Compound  Symmetry  Case  Functional  Remark  Result  measured
LaPd4P2  P42/mnm  C substituting for P, 1 in 8  r2SCAN  -  energy of substitution 3.87 eV  -
BaCaZn2Sn2(11-20)  P-3m1, no. 164  7.0 Å film  PBEsol  -  calculated VBM–CBM gap 0.00 eV  -
Ag2HfCl6  -  neutral Vac_Cl defect in a sheet, 36-atom cell  HSE06  -  electron affinity 4.34 eV  -
hexagonal GeSb4Te7  P-3m1  Rh substituting for Sb (site 1 of 2), 1 in 12  HSE06  -  calculated largest spacing between adjacent energy levels near the Fermi level 0.500 eV; calculated HOMO-LUMO energy gap ΔEHL 0.500 eV  GeSb4Te7 (amorphous): optical gap = 0.5 eV (film, optical transmission)
CaFe2SiP  I4mm, no. 107  neutral Vac_Ca defect, 25-atom cell  r²SCAN+rVV10  doubtful: the cells may be in different spin or electronic states, so their differences needn't come from the stated change  DOS within ~0.4 eV of EF 0.459 states/eV per atom; net spin magnetisation per cell 22.48 μB  -
Ir4CoAl5(110)  P4/mmm, no. 123  4.2 Å film  BEEF-vdW  -  work function Φ 5.06 eV  -
δ-Al3Ni2  -  Li_Ni defect, 1 in 12  PBEsol  -  energy of substitution 1.58 eV  -
Li  -  thin film exposing the (0001) face, about 15 Å thick  TASK  -  work function Φ 3.10 eV  -
Ca2Au2Al(100)  C2/c, no. 15  9.8 Å film  PBEsol  -  DOS within ~0.2 eV of EF 0.527 states/eV per atom  -
MgNiPd3Ag4  Imm2, no. 44  -  SevenNet-l3i5 (machine-learned potential)  -  compression modulus 113 GPa  -
Au3In2Bi(010)  Cmcm, no. 63  11.5 Å film  HSE06  -  DOS within ~0.2 eV of EF 0.301 states/eV per atom  -
Mg4CuIn(010)  C2/c, no. 15  12.4 Å film  r2SCAN  -  mean nearest-neighbor separation 2.729 Å; separation of the film's two opposite outermost atomic planes 10.44 Å; min. internuclear distance 2.642 Å  -
LuCu6O8  Fm-3m, no. 225  -  r²SCAN-L  doubtful: it includes the strain energy of another functional's geometry  formation energy per atom -1.23 eV atom⁻¹  -
Sr2Cu  I4/mmm  (100) surface, 9.5 Å film  r²SCAN+D3(BJ)  -  specific surface energy 0.76 J/m²  -
Zr4CoNi  I422, no. 97  -  PBEsol  -  formation energy per atom -0.32 eV atom⁻¹  -
scheelite-type BaMoO4  I41/a  -  HISS  -  calculated Eg^dir 6.473 eV  optical gap = 4.47 eV (scheelite, powder, ball-milled 30 min at 850 rpm, crystallite size 27 nm, UV-Vis absorption)
TaRhP  Pnma  (001) surface, 10.7 Å film  HSE06  -  DOS within ~0.2 eV of EF 0.581 states/eV per atom  -
Cu  Fm-3m  As substituting for Cu, 1 in 27  PET-OMat-S (machine-learned potential)  -  energy of substitution 0.21 eV  -
Ge  P43212  Mg substituting for Ge (site 1 of 2), 1 in 48  LDA  doubtful: it includes the strain energy of another functional's geometry  energy of substitution 1.19 eV  -
Fe5AlSi4(101)  P4/mmm, no. 123  10.8 Å film  MACE-MPA-0 (machine-learned potential)  -  specific surface energy 2.50 J/m²  -
Ta9V3Nb2  P1, no. 1  -  LDA  -  DOS within ~0.4 eV of EF 1.434 states/eV per atom  -
Y6SbP2S3  P-1, no. 2  Se_S defect (site 2 of 2), 1 in 9  rev-vdW-DF2  -  DOS within ~0.4 eV of EF 0.319 states/eV per atom  -
MnZn2WO6  R3, no. 146  Ag_Mn defect, 1 in 4  r²SCAN+rVV10  not the ground state; doubtful: it includes the strain energy of another functional's geometry  energy of substitution 4.00 eV  -
Pt3Ni4(11-20)  R3m, no. 160  6.6 Å film  WC  -  work function Φ 4.56 eV  -
Sc2ZnAl3  R-3m  -  r2SCAN  -  DOS within ~0.4 eV of EF 0.628 states/eV per atom  -
Ti3Pd5  P4/mmm  Nb substituting for Pd (next to 9 Pd and 5 Ti), 1 in 20  r2SCAN  -  a-axis length 3.253 Å; c lattice constant 11.70 Å; average distance from the dopant site to its 14 nearest neighbors 2.912 Å; volumetric strain based on volume per atom 0.776 %  -
Cs2GeAs2  Ibam, no. 72  S_As defect, 1 in 12  HSE06  -  energy of substitution -0.36 eV  -
PdTl2Br2Cl4(101)  I4/mmm, no. 139  11.3 Å film  HSE06  -  mean nearest-neighbor separation 2.574 Å; separation of the film's two opposite outermost atomic planes 8.950 Å; min. internuclear distance 2.307 Å  -
Ti3V2C5(010)  C2/m, no. 12  4.2 Å film  PET-OMAD-S (machine-learned potential)  -  specific surface energy 1.84 J/m²  -
Mg9La16Y2  Cm, no. 8  far pair  PBEsol  -  DOS within ~0.4 eV of EF 1.188 states/eV per atom; binding energy Eb of the defect pair (negative for attraction) -0.021 eV  -
SeO2  Pmc21, no. 26  Al_Se defect (site 2 of 2), 1 in 8  rVV10  -  net spin magnetisation per cell 1 μB; maximum local spin moment 0.635 μB  -
KMgH9C2O10  P-1  neutral O vacancy (site 4 of 5), 46-atom cell  PBEsol  -  average nearest-neighbor outward relaxation at the defect site -0.138 Å; maximum host-atom displacement 0.226 Å  -